{"formula": "titanium disilicide", "sg": "Cmcm", "case": "B hopping between interstitial positions, migrating boron ejects and replaces a lattice silicon atom, in the [010] direction, where transport is slowest", "xc": "PBEsol + harmonic transition-state theory on rescaled r2SCAN geometries and vibrations", "remark": "not checked against measurements; one hop wasn't confirmed by a DFT saddle, so a barrier may be higher; most of the impurity would be trapped at vacancies, so a measured diffusivity would be lower; reaching this path from the most stable site may cost more", "log10 diffusivity (m²/s, T = 100 °C)": -27.9, "log10 diffusivity (m²/s, T = 400 °C)": -17.6, "log10 diffusivity (m²/s, T = 800 °C)": -12.9, "diffusion activation energy Q (from the slope of the Arrhenius plot at 400 °C) [eV]": 1.69, "log10 of the diffusion pre-exponential factor D0 (m²/s) at 400 °C": -5.0}
{"formula": "vanadium carbide", "sg": "Fm-3m", "case": "B hopping between interstitial positions", "xc": "PBEsol + harmonic transition-state theory on rescaled r2SCAN geometries and vibrations", "remark": "not checked against measurements; run without spin, though r2SCAN would give the crystal moments; most of the impurity would be trapped at vacancies, so a measured diffusivity would be lower", "log10 diffusivity (m²/s, T = 100 °C)": -40.5, "log10 diffusivity (m²/s, T = 400 °C)": -25.3, "log10 diffusivity (m²/s, T = 800 °C)": -18.2, "diffusion activation energy Q (from the slope of the Arrhenius plot at 400 °C) [eV]": 2.53, "log10 of the diffusion pre-exponential factor D0 (m²/s) at 400 °C": -6.4}
{"formula": "added fluorine atom in amorphous Ti42Si8N50", "case": "average over simulation cells, without tunneling correction", "xc": "r2SCAN + harmonic transition-state theory", "remark": "not checked against measurements; a most stable site has a host atom moved to another place, and a lower one may have been missed; mostly host atoms move at a saddle, so the prefactor is poor; for H in metallic glasses such barriers are mostly above the measured ones; a learned potential made the glass; may be off by several orders of magnitude", "base-10 logarithm of the diffusivity in m²/s at 25 °C": -55.8, "base-10 logarithm of the diffusivity in m²/s at 100 °C": -46.0, "base-10 logarithm of the diffusivity in m²/s at 400 °C": -28.6}
{"formula": "tungsten carbide", "sg": "P-6m2", "case": "N hopping between interstitial positions, resting configuration: N on an C site, C pushed out, direction of fastest diffusion, weak anisotropy", "xc": "r2SCAN+rVV10 + harmonic transition-state theory on rescaled r2SCAN geometries and vibrations", "remark": "not checked against measurements; a lower path may have been missed; most of the impurity would be trapped at vacancies, so a measured diffusivity would be lower", "log10 diffusivity (m²/s, T = 100 °C)": -38.7, "log10 diffusivity (m²/s, T = 400 °C)": -23.9, "log10 diffusivity (m²/s, T = 800 °C)": -17.0, "diffusion activation energy Q (from the slope of the Arrhenius plot at 400 °C) [eV]": 2.47, "log10 of the diffusion pre-exponential factor D0 (m²/s) at 400 °C": -5.4}